Relaxed structures from a DFT study of an ordered monolayer of the thiol C12H26S (R-SH → RS* + ½ H2, R = dodecyl) on bare TiC(100)

They can include metastable forms, forms that only their symmetry keeps from distorting, and reference structures, such as a clean host or a free molecule. Many lattices were held, and may come from another functional. Learned potentials proposed many of the starting structures, and made any amorphous part.

A slab (20 C, 25 H, 1 S and 8 Ti atoms), relaxed in rev-vdW-DF2 with the first 8 atoms held:
54
Lattice="-0.8474 4.2368 0 -4.2368 -0.8474 0 0 0 42" pbc="T T F"
Ti -2.118 -0.424 1
C 0 0 1
C -2.542 1.695 1
Ti -0.424 2.118 1
C -2.118 -0.424 3.16
Ti 0 0 3.16
Ti -2.542 1.695 3.16
C -0.424 2.118 3.16
C -4.234 -0.841 5.324
Ti -4.658 1.275 5.285
C -2.537 1.7 5.323
Ti -2.971 3.807 5.273
Ti -4.233 -0.812 7.376
Ti -2.513 1.713 7.373
C -4.659 1.276 7.482
C -2.101 -0.399 7.594
S -3.375 3.193 9.247
H -1.441 1.03 9.926
C -1.727 0.11 10.465
H -1.651 3.843 10.798
H -3.567 0.923 11.224
C -2.679 0.392 11.616
H -3.044 -0.563 12.043
H -1.678 2.184 12.306
C -2.015 1.214 12.723
H -1.097 0.696 13.059
H -3.833 2 13.602
C -2.921 1.463 13.927
H -3.271 0.489 14.325
H -1.897 3.225 14.656
C -2.238 2.245 15.047
H -1.32 1.709 15.357
H -4.041 3.015 15.965
C -3.127 2.47 16.269
H -3.473 1.489 16.651
H -1.234 -0.026 17.015
C -2.432 3.231 17.396
H -1.521 2.681 17.7
H -3.38 -0.226 18.32
C -3.318 3.455 18.62
H -3.674 2.475 18.996
H -1.408 0.945 19.375
C -1.769 -0.033 19.752
H -1.711 3.643 20.052
H -3.548 0.773 20.685
C -2.652 0.194 20.979
H -3.875 3.455 21.343
H -1.549 1.884 21.746
C -1.933 0.915 22.118
H -1.041 0.33 22.409
H -3.692 1.764 23.098
C -2.809 1.152 23.348
H -3.175 0.199 23.764
H -2.254 1.673 24.143

A slab (20 C, 25 H, 1 S and 8 Ti atoms), relaxed in rev-vdW-DF2 with the first 8 atoms held:
54
Lattice="-0.8474 4.2368 0 -4.2368 -0.8474 0 0 0 42" pbc="T T F"
Ti -2.118 -0.424 1
C 0 0 1
C -2.542 1.695 1
Ti -0.424 2.118 1
C -2.118 -0.424 3.16
Ti 0 0 3.16
Ti -2.542 1.695 3.16
C -0.424 2.118 3.16
Ti -2.126 -0.419 5.272
Ti -4.656 1.269 5.286
C -2.535 1.692 5.325
C -5.078 3.385 5.324
Ti -2.506 1.691 7.376
Ti -5.066 3.361 7.374
C -4.655 1.269 7.482
C -2.94 3.796 7.595
S -2.74 -0.014 9.249
H -1.507 3.141 9.923
C -2.43 3.418 10.463
H -2.93 2.491 10.787
H -0.783 1.021 11.236
C -1.306 0.126 11.621
H -2.263 0.48 12.052
H -4.594 2.517 12.294
C -1.324 3.695 12.719
H -1.837 2.773 13.052
H -3.933 0.428 13.605
C -0.224 0.358 13.928
H -1.196 0.697 14.338
H -3.533 2.731 14.633
C -4.511 3.061 15.035
H -0.8 2.984 15.342
H -2.901 0.626 15.961
C -3.435 -0.295 16.262
H -0.178 0.887 16.657
H -2.52 2.915 16.989
C -3.504 3.246 17.379
H -4.037 2.323 17.674
H -1.899 0.804 18.321
C -2.44 -0.115 18.612
H -3.424 0.222 18.995
H -1.54 3.085 19.355
C -2.527 3.417 19.735
H -3.067 2.494 20.018
H -0.924 0.965 20.699
C -1.476 0.047 20.977
H -2.462 0.388 21.348
H -4.835 2.378 21.726
C -1.581 3.566 22.104
H -2.134 2.649 22.374
H -4.194 0.252 23.125
C -0.531 0.186 23.353
H -1.497 0.501 23.779
H -0.834 3.871 24.135

A slab (20 C, 25 H, 1 S and 8 Ti atoms), relaxed in rev-vdW-DF2 with the first 8 atoms held:
54
Lattice="-0.8474 4.2368 0 -4.2368 -0.8474 0 0 0 42" pbc="T T F"
Ti -2.118 -0.424 1
C 0 0 1
C -2.542 1.695 1
Ti -0.424 2.118 1
C -2.118 -0.424 3.16
Ti 0 0 3.16
Ti -2.542 1.695 3.16
C -0.424 2.118 3.16
Ti -2.115 -0.417 5.274
C -2.547 1.689 5.325
Ti -0.425 2.115 5.286
C -0.85 4.23 5.326
Ti -2.572 1.677 7.376
Ti -0.852 4.202 7.379
C -0.425 2.115 7.482
C -2.984 3.789 7.602
S -1.709 0.205 9.255
H -3.651 2.374 9.952
C -3.368 3.301 10.481
H -3.444 -0.425 10.801
H -1.546 2.474 11.273
C -2.427 3.031 11.645
H -2.045 3.989 12.051
H -3.477 1.281 12.368
C -3.11 2.247 12.768
H -4.01 2.797 13.101
H -1.293 1.449 13.634
C -2.199 1.99 13.968
H -1.841 2.96 14.368
H -3.226 0.229 14.696
C -2.874 1.203 15.091
H -3.784 1.741 15.42
H -1.058 0.417 15.968
C -1.964 0.962 16.296
H -1.608 1.939 16.681
H -3.834 3.445 17.051
C -2.637 0.19 17.431
H -3.548 0.731 17.749
H -1.667 3.663 18.333
C -1.734 -0.032 18.644
H -1.386 0.95 19.023
H -3.606 2.456 19.407
C -3.268 3.444 19.779
H -3.341 -0.25 20.069
H -1.475 2.693 20.74
C -2.391 3.249 21.015
H -1.197 0.002 21.372
H -3.429 1.529 21.815
C -3.102 2.528 22.161
H -4.028 3.077 22.41
H -1.332 1.794 23.212
C -2.242 2.384 23.416
H -1.918 3.37 23.787
H -2.792 1.884 24.228

A slab (44 C, 50 H, 2 S and 20 Ti atoms), relaxed in rev-vdW-DF2 with the first 20 atoms held:
116
Lattice="5.9315 3.3894 0 -3.3894 5.9315 0 0 0 42" pbc="T T F"
C 0 0 1
Ti -0.424 2.118 1
C 1.695 2.542 1
Ti 3.813 2.966 1
C -0.847 4.237 1
Ti 1.271 4.66 1
C 3.389 5.084 1
Ti -1.271 6.355 1
C 0.847 6.779 1
Ti 2.966 7.202 1
Ti 0 0 3.16
C -0.424 2.118 3.16
Ti 1.695 2.542 3.16
C 3.813 2.966 3.16
Ti -0.847 4.237 3.16
C 1.271 4.66 3.16
Ti 3.389 5.084 3.16
C -1.271 6.355 3.16
Ti 0.847 6.779 3.16
C 2.966 7.202 3.16
Ti -0.442 2.122 5.295
C 1.69 2.543 5.326
Ti 3.819 2.978 5.274
C 5.925 3.393 5.315
C -0.843 4.235 5.33
Ti 1.284 4.666 5.29
C 3.388 5.082 5.327
Ti -1.27 6.353 5.269
C 0.854 6.772 5.312
Ti 2.962 7.188 5.279
Ti 1.751 2.485 7.339
Ti -0.905 4.287 7.376
Ti 0.841 6.826 7.351
Ti 2.551 9.272 7.352
C 3.816 2.939 7.506
Ti 3.386 5.054 7.471
C -1.272 6.354 7.5
C 2.959 7.224 7.501
C -0.402 2.108 7.572
C 1.242 4.666 7.591
S -0.963 2.436 9.244
S 1.74 4.609 9.299
H 0.35 6.593 9.789
H 0.207 0.402 9.975
H 2.108 6.856 10.118
C 1.266 6.155 10.24
H 1.14 1.893 10.314
C 0.139 1.434 10.364
H 3.632 3.84 11.274
H -0.775 4.621 11.256
C 1.017 5.76 11.695
C -0.445 1.466 11.773
H -1.074 6.256 11.857
H 1.506 8.72 11.924
H -0.874 2.467 11.967
C 4.43 3.786 12.041
H 1.689 4.922 11.962
C -0.429 5.369 11.997
H 1.311 6.6 12.351
H 0.379 1.348 12.501
H 2.02 2.805 13.072
H 3.454 7.209 13.063
C 3.836 3.924 13.442
C -0.591 4.823 13.415
H 0.024 3.91 13.523
H 3.35 4.914 13.534
C 2.835 2.837 13.822
C -2.032 4.509 13.808
H -2.636 5.435 13.766
H -0.06 7.78 13.777
H -0.174 5.551 14.139
H 4.657 3.926 14.186
H 0.463 1.856 14.937
H 1.861 6.35 14.917
H -1.564 2.954 15.237
C 2.248 3.047 15.218
C -2.142 3.897 15.205
H 1.725 4.022 15.252
H -1.569 6.903 15.648
H 1.783 7.964 15.637
C 1.292 1.944 15.667
C 2.355 7.017 15.651
H 3.077 3.123 15.95
H -1.658 4.574 15.936
H 4.887 4.34 16.815
H 0.314 5.499 16.793
C 2.266 6.394 17.043
C 0.716 2.18 17.062
H 0.168 3.141 17.077
H 2.816 5.434 17.053
C -0.207 1.059 17.533
H -3.047 6.031 17.506
C 0.832 6.163 17.514
H 0.282 7.123 17.491
H 1.548 2.293 17.785
H 2.785 7.049 17.77
H 3.445 3.379 18.698
H -1.238 4.722 18.669
H 1.256 4.582 18.933
C 5.16 4.667 18.937
C 0.735 5.559 18.914
H 4.578 5.608 18.96
C 4.279 3.513 19.414
C -0.706 5.374 19.387
H -1.223 6.352 19.352
H 1.476 8.507 19.377
H 1.276 6.206 19.632
H 0.064 1.418 19.651
C 3.721 3.715 20.821
C -0.814 4.787 20.793
H -0.313 3.806 20.853
H 3.121 4.638 20.881
H 3.075 2.875 21.126
H -1.864 4.645 21.095
H -0.338 5.449 21.535
H 4.535 3.798 21.561

A slab (44 C, 50 H, 2 S and 20 Ti atoms), relaxed in rev-vdW-DF2 with the first 20 atoms held:
116
Lattice="0 11.0156 0 -4.2368 -0.8474 0 0 0 42" pbc="T T F"
Ti -2.118 -0.424 1
C 0 0 1
C -2.542 1.695 1
Ti -0.424 2.118 1
Ti -2.966 3.813 1
C -0.847 4.237 1
C -3.39 5.931 1
Ti -1.271 6.355 1
Ti -3.813 8.05 1
C -1.695 8.474 1
C -2.118 -0.424 3.16
Ti 0 0 3.16
Ti -2.542 1.695 3.16
C -0.424 2.118 3.16
C -2.966 3.813 3.16
Ti -0.847 4.237 3.16
Ti -3.39 5.931 3.16
C -1.271 6.355 3.16
C -3.813 8.05 3.16
Ti -1.695 8.474 3.16
C -4.227 -0.837 5.316
Ti -2.125 -0.403 5.304
C -2.556 1.69 5.317
Ti -0.421 2.104 5.309
Ti -2.976 3.8 5.297
C -0.861 4.243 5.316
C -3.392 5.932 5.333
Ti -1.26 6.346 5.297
Ti -3.805 8.064 5.29
C -1.687 8.471 5.316
C -0.502 2.157 7.443
Ti -0.888 4.179 7.4
Ti -3.401 5.95 7.393
Ti -1.684 8.539 7.364
C -2.041 10.559 7.427
Ti -4.22 -0.836 7.47
Ti -2.57 1.691 7.467
C -2.982 3.791 7.498
C -3.798 8.071 7.491
C -1.291 6.375 7.558
S -0.736 6.02 9.242
S -3.208 0.314 9.579
H -2.784 7.22 9.791
H -0.956 2.491 9.959
H -0.975 8.891 10.34
C -1.904 6.929 10.39
C -0.154 2.102 10.611
H -3.297 3.111 10.647
H -2.215 6.155 11.113
C -1.289 8.134 11.087
H -0.621 1.381 11.305
C -3.711 2.384 11.373
H -3.163 9.137 11.466
H -0.383 7.83 11.639
H -1.315 4.296 11.752
H -2.85 1.99 11.944
C -2.301 8.767 12.051
H -1.316 10.676 12.167
C -0.441 3.933 12.325
H -3.651 4.987 12.387
H -2.687 7.99 12.74
C -1.716 9.917 12.866
H -0.846 3.193 13.043
C -4.046 4.237 13.102
H -3.574 -0.043 13.197
H -1.64 6.165 13.508
H -0.855 9.552 13.459
H -3.168 3.863 13.661
C -2.735 -0.441 13.798
H -1.687 1.438 13.995
C -0.776 5.764 14.069
H -3.937 6.79 14.216
H -3.177 9.804 14.461
C -2.146 0.678 14.657
H -1.196 5.001 14.754
C -0.141 6.881 14.895
H -3.993 1.766 14.956
H -1.318 0.274 15.27
H -1.963 7.988 15.259
H -3.531 5.621 15.476
C -3.168 1.357 15.569
H -2.116 3.235 15.773
C -1.124 7.565 15.843
H -0.048 9.43 16.033
H -3.633 0.596 16.226
C -2.576 2.471 16.431
H -1.576 6.802 16.507
H -0.187 4.405 16.74
C -0.494 8.664 16.696
H -1.748 2.063 17.04
H -2.328 9.747 17.061
C -3.597 3.144 17.349
H -3.889 7.394 17.276
H -2.556 5.027 17.574
C -1.485 9.334 17.647
H -0.415 0.188 17.842
H -4.059 2.377 18
C -3.008 4.251 18.222
H -1.927 8.565 18.311
H -0.625 6.158 18.548
C -0.873 10.441 18.503
H -2.71 0.513 18.817
H -2.176 3.84 18.824
H -0.043 10.025 19.105
C -4.031 4.903 19.152
C -1.885 0.102 19.427
H -3.005 6.814 19.413
H -0.83 1.999 19.669
H -0.244 4.972 19.796
C -3.448 6.012 20.027
H -2.345 10.352 20.079
C -1.288 1.212 20.291
H -2.654 5.626 20.687
H -4.222 6.47 20.664
H -2.058 1.689 20.919
H -0.502 0.822 20.959

A slab (44 C, 50 H, 2 S and 20 Ti atoms), relaxed in rev-vdW-DF2 with the first 20 atoms held:
116
Lattice="5.9315 3.3894 0 -3.3894 5.9315 0 0 0 42" pbc="T T F"
C 0 0 1
Ti -0.424 2.118 1
C 1.695 2.542 1
Ti 3.813 2.966 1
C -0.847 4.237 1
Ti 1.271 4.66 1
C 3.389 5.084 1
Ti -1.271 6.355 1
C 0.847 6.779 1
Ti 2.966 7.202 1
Ti 0 0 3.16
C -0.424 2.118 3.16
Ti 1.695 2.542 3.16
C 3.813 2.966 3.16
Ti -0.847 4.237 3.16
C 1.271 4.66 3.16
Ti 3.389 5.084 3.16
C -1.271 6.355 3.16
Ti 0.847 6.779 3.16
C 2.966 7.202 3.16
Ti -0.42 2.118 5.31
C 1.687 2.541 5.307
Ti 3.827 2.953 5.285
C 5.917 3.389 5.31
C -0.846 4.24 5.339
Ti 1.253 4.67 5.3
C 3.4 5.091 5.319
Ti -1.261 6.361 5.3
C 0.844 6.782 5.318
Ti 2.964 7.201 5.299
Ti 1.731 2.574 7.38
C 1.324 4.643 7.409
Ti 3.345 5.068 7.369
C -1.319 6.376 7.43
Ti 2.528 9.276 7.398
C 3.792 2.953 7.503
Ti -0.863 4.325 7.473
Ti 0.846 6.776 7.497
C 2.962 7.212 7.517
C -0.447 2.135 7.561
S 0.126 1.678 9.197
S 0.346 5.454 9.654
H -1.666 3.103 9.987
H 3.17 4.231 10.061
C -1.133 2.243 10.422
H 2.282 1.319 10.466
C 3.848 4.538 10.881
H -2.414 5.142 10.906
C -0.639 6.369 10.929
H 4.415 3.632 11.17
H -0.52 2.615 11.26
C -1.658 5.483 11.64
H 0.114 6.744 11.649
H 2.443 5.937 11.719
H 1.368 3.697 11.887
H -1.145 4.574 12.001
C 3.026 5.061 12.059
H 0.479 1.11 12.504
C 2.078 4.033 12.667
H 3.714 5.43 12.845
C -2.36 6.14 12.833
H 1.865 8.194 12.809
H 2.648 3.138 12.984
H 0.748 5.503 13.528
C 2.612 8.566 13.54
H -1.602 6.5 13.556
H -0.377 3.266 13.814
C 1.318 4.614 13.858
H 3.177 7.672 13.867
H 4.703 4.13 14.42
C 0.371 3.634 14.545
H 2.049 4.99 14.603
C 5.275 3.238 14.742
H 0.192 7.818 14.708
H 0.936 2.741 14.874
H -0.906 5.151 15.411
C 0.94 8.187 15.438
H 0.089 0.218 15.473
C -0.349 4.253 15.742
H 3.862 6.328 15.729
H 1.51 7.294 15.761
H 3.045 3.758 16.32
C -1.307 3.295 16.449
H 0.404 4.618 16.468
H 1.884 1.546 16.621
C 3.606 2.86 16.643
H -0.753 2.393 16.773
C 2.65 1.893 17.343
H -2.548 4.834 17.33
H 4.357 3.222 17.373
C -2.001 3.927 17.655
H 2.183 6.038 17.669
H -0.185 6.917 17.652
H 1.422 3.426 18.25
H -1.232 4.281 18.37
C 2.968 6.375 18.376
H 0.207 1.23 18.538
C 1.957 2.507 18.561
H 3.508 5.459 18.683
C 0.977 1.565 19.261
H 2.725 2.836 19.289
H 1.781 7.933 19.284
H 0.534 5.741 19.627
H -1.879 6.58 19.579
C 2.307 7.012 19.598
H -0.249 3.107 20.152
C 1.33 6.08 20.312
H 3.093 7.339 20.305
C 0.289 2.196 20.473
H 4.462 4.291 20.486
H 1.842 5.181 20.692
C -0.682 1.247 21.177
H 1.059 2.536 21.19
H 0.844 6.577 21.167
H -0.159 0.352 21.552
H 4.755 5.122 22.032

A slab (24 C, 25 H, 1 S and 12 Ti atoms), relaxed in rev-vdW-DF2 with the first 12 atoms held:
62
Lattice="-3.3894 5.9315 0 -4.2368 -0.8474 0 0 0 42" pbc="T T F"
Ti -2.118 -0.424 1
C 0 0 1
Ti -4.66 1.271 1
C -2.542 1.695 1
C -5.084 3.389 1
Ti -2.966 3.813 1
C -2.118 -0.424 3.16
Ti 0 0 3.16
C -4.66 1.271 3.16
Ti -2.542 1.695 3.16
Ti -5.084 3.389 3.16
C -2.966 3.813 3.16
Ti -4.658 1.273 5.282
C -2.545 1.698 5.32
C -5.084 3.384 5.331
Ti -2.958 3.822 5.287
Ti -5.51 5.501 5.287
C -3.393 5.922 5.315
Ti -0.04 0.039 7.39
Ti -2.538 1.632 7.374
Ti -5.081 3.358 7.387
C -2.124 -0.41 7.476
C -4.662 1.246 7.498
C -2.976 3.782 7.616
S -6.762 3.613 9.235
H -2.892 1.287 9.755
H -1.41 2.038 10.403
H -4.265 3.232 10.374
C -3.173 3.305 10.516
C -2.5 1.941 10.568
H -5.837 5.151 11.246
H -2.985 3.868 11.448
H -1.009 -0.002 11.909
C -2.772 1.252 11.91
C -2.101 -0.113 12.059
H -3.865 1.142 12.053
H -2.429 1.916 12.728
H -5.413 3.125 12.841
C -5.768 5.185 13.423
H -4 3.939 13.512
C -5.095 3.829 13.635
H -6.862 5.077 13.562
H -2.049 -0.052 14.221
H -5.075 1.148 14.437
H -3.627 1.949 15.048
C -5.383 3.215 15.006
H -6.477 3.116 15.146
C -4.718 1.853 15.213
H -5.043 3.913 15.796
H -0.459 0.028 16.039
H -3.226 -0.03 16.613
C -4.97 1.255 16.597
C -4.315 -0.111 16.8
H -1.824 2.016 16.769
H -4.599 1.954 17.372
H -3.41 3.996 17.643
C -0.312 0.156 18.195
H -6.189 3.935 18.278
H -1.4 0.08 18.377
C -3.047 4.72 18.392
H -4.164 0.018 18.952
H -3.258 4.305 19.39

A slab (24 C, 25 H, 1 S and 12 Ti atoms), relaxed in rev-vdW-DF2 with the first 12 atoms held:
62
Lattice="-3.3894 5.9315 0 -4.2368 -0.8474 0 0 0 42" pbc="T T F"
Ti -2.118 -0.424 1
C 0 0 1
Ti -4.66 1.271 1
C -2.542 1.695 1
C -5.084 3.389 1
Ti -2.966 3.813 1
C -2.118 -0.424 3.16
Ti 0 0 3.16
C -4.66 1.271 3.16
Ti -2.542 1.695 3.16
Ti -5.084 3.389 3.16
C -2.966 3.813 3.16
Ti -2.13 -0.417 5.29
Ti -4.656 1.266 5.285
C -2.535 1.689 5.319
C -5.082 3.39 5.319
Ti -2.967 3.813 5.279
C -7.624 5.081 5.331
Ti -2.522 1.743 7.397
Ti -5.065 3.331 7.363
Ti -3.377 5.909 7.385
C -4.658 1.286 7.491
C -2.956 3.791 7.5
C -5.49 5.488 7.586
S -2.713 -0.073 9.258
H -4.067 4.666 9.807
H -6.028 3.013 10.094
C -4.979 4.887 10.386
C -5.615 3.614 10.928
H -3.814 2.424 10.996
H -4.709 5.587 11.193
H -6.47 3.869 11.581
H -1.531 1.805 11.651
C -4.595 2.77 11.7
H -3.486 0.279 12.405
C -5.225 1.565 12.4
H -4.082 3.399 12.453
C -4.204 0.697 13.138
H -1.754 2.767 13.117
H -1.2 -0.234 13.293
H -3.603 1.337 13.813
H -6.464 4.218 13.945
C -0.587 0.409 13.953
H -1.296 0.834 14.688
C -7.184 4.628 14.681
H -4.16 3.687 14.793
H -6.585 5.265 15.359
H -1.798 3.076 15.47
C -3.565 4.323 15.475
C -2.535 3.46 16.203
H -4.286 4.729 16.211
H -3.717 1.647 16.263
H -6.194 3.243 16.904
H -1.363 1.065 16.965
C -3.145 2.284 16.966
C -2.108 1.429 17.696
H -3.885 2.666 17.696
H -3.267 -0.422 17.77
C -2.705 0.241 18.449
H -1.547 2.067 18.402
H -1.919 -0.363 18.932
H -3.402 0.574 19.235

A slab (24 C, 25 H, 1 S and 12 Ti atoms), relaxed in rev-vdW-DF2 with the first 12 atoms held:
62
Lattice="-3.3894 5.9315 0 -4.2368 -0.8474 0 0 0 42" pbc="T T F"
Ti -2.118 -0.424 1
C 0 0 1
Ti -4.66 1.271 1
C -2.542 1.695 1
C -5.084 3.389 1
Ti -2.966 3.813 1
C -2.118 -0.424 3.16
Ti 0 0 3.16
C -4.66 1.271 3.16
Ti -2.542 1.695 3.16
Ti -5.084 3.389 3.16
C -2.966 3.813 3.16
Ti -4.658 1.272 5.279
C -2.544 1.697 5.323
C -5.084 3.385 5.329
Ti -2.958 3.824 5.288
Ti -5.511 5.502 5.287
C -3.393 5.924 5.316
Ti -0.041 0.041 7.399
Ti -2.536 1.635 7.371
Ti -5.079 3.359 7.381
C -2.121 -0.407 7.477
C -4.662 1.25 7.509
C -2.979 3.784 7.598
S -6.761 3.606 9.212
H -3.785 2.537 10.051
C -3.25 3.366 10.546
H -4.968 4.622 10.771
H -2.388 2.961 11.105
C -4.175 4.209 11.418
H -7.186 5.144 11.438
H -4.677 3.54 12.145
H -1.866 0.682 12.175
C -3.5 5.362 12.162
C -1.121 0.306 12.903
H -4.172 1.266 12.917
H -6.983 4.122 12.872
H -1.691 -0.314 13.623
C -4.73 0.64 13.64
H -2.259 2.741 13.668
H -3.974 0.266 14.358
C -1.512 2.349 14.386
H -4.571 3.318 14.456
H -2.083 1.71 15.087
C -5.125 2.665 15.158
H -6.917 3.878 15.236
H -4.364 2.271 15.86
C -6.142 3.505 15.933
H -4.984 5.332 15.951
H -2.44 3.706 16.656
C -5.519 4.688 16.676
H -3.927 -0.039 16.754
C -3.143 -0.398 17.449
H -1.979 1.421 17.42
H -4.745 4.317 17.375
C -2.514 0.8 18.163
H -4.303 2.053 18.248
H -7.054 4.896 18.188
H -1.739 0.437 18.863
C -3.521 1.665 18.922
H -3.029 2.528 19.398
H -4.026 1.088 19.714
